Calculated properties

We ran HSE12s on the (100) surface of FeCoPt4Ni2 (I4/mmm) (7.6 Å film) (remark: doubtful: it includes the strain energy of another functional's geometry) and found that its surface energy is 1.72 J/m2. We ran PBEsol on Ta₅Mo₃ (010) (C2/m, no. 12) (d_slab = 6.4 Å) and found that its surface energy is 3.52 J/m2.